DFT results

LDA+U gives BaSrMoWO$_8$ [I-4m2, #119] a bulk elastic modulus of 70 GPa. PET-OMat-S (machine-learned potential) gives CaPt$_3$Si [I4mm, #107] a bulk elastic modulus of 135 GPa. DFT-PBEsol gives Hf$_2$GaN [P6$_3$/mmc, #194] a bulk elastic modulus of 171 GPa. DFT-PBEsol gives Zr$_3$Pt$_2$NiGa$_3$ [P-62m, #189] a bulk elastic modulus of 167 GPa. PET-OMat-S (machine-learned potential) predicts that ZrPd6Pt2 [Immm] has a bulk elastic modulus of 180 GPa. DFT-PBEsol predicts that CsRbLi$_3$I$_5$ [Cm, #8] has a bulk elastic modulus of 12 GPa. DFT-PBEsol gives Cd$_4$HgTe$_5$ [I-4, #82] a bulk elastic modulus of 41 GPa. PET-MAD-S 1.6 (machine-learned potential) predicts that YRh$_4$P$_3$ [P4/mmm, #123] has a bulk elastic modulus of 170 GPa.